YFrSe2 in R-3m (+1.6% uniaxial deformation along [11-20], cell otherwise fixed) was studied in PET-MAD-S 1.6 (machine-learned potential), where its wavenumber of the lowest-lying optical phonon at the Brillouin zone centre (negative if imaginary) equals 35.67 cm-1.
ordered Li3As0.5P0.5 in P-3m1 (2/2 superlattice) was studied in r2SCAN, where its volume equals 15.2 A^3/atom.
HgIn2PbCl4 in C2/m was studied in PBE0+SOC, where its volume equals 31.9 A^3/atom.
Within PBEsol, Ga3ZnLa in I-4m2 is found to have a Poisson's ratio (Voigt–Reuss–Hill average) of 0.336, a polycrystalline longitudinal sound velocity of 4.080 km s⁻¹, a polycrystalline shear wave velocity of 2.028 km s⁻¹ and an elastic Debye temperature θ_D of 252.7 K.